Crystal, Space group, Case, Method, Remark, G_ball/W (ΔE_F = -0.2 eV) [G₀/nm], G_ball/W (ΔE_F = -0.1 eV) [G₀/nm], G_ball/W (ΔE_F = +0.1 eV) [G₀/nm], G_ball/W (ΔE_F = +0.2 eV) [G₀/nm]
rhodium aluminide, "Pm3̄m, No. 221", "suspended (110)-oriented film, 1.05 nm in thickness,, 5 atomic layers, with 8 F atoms/nm² adsorbed in an ordered layer on the top face, 300 K, current along [1-10]", r2SCAN, not checked against measurements, 6.05, 5.81, 4.73, 4.50